Calculated properties

Mn3PdO8 (R-3m) was studied in r²SCAN+U+rVV10, where its K0 equals 80 GPa.
Within r²SCAN + SOC, monoclinic C14H14Zr (No. 9) is found to have a valence-band spin-splitting energy of 0.00 meV and a magnitude of the conduction-band spin splitting of 12 meV.